Calculated properties

rhombohedral cesium chromium sulfide (CsCrS2) in R-3m, No. 166 was studied in PBEsol, where its elastic constant C44 equals 35.50 GPa, its largest spin moment on one atom equals 2.731 μB, its Poisson's ratio (Hill average) equals 0.248, its longitudinal speed of sound in a polycrystal equals 4.783 km/s, its transverse speed of sound in a polycrystal equals 2.768 km/s and its elastic Debye temperature equals 326.6 K.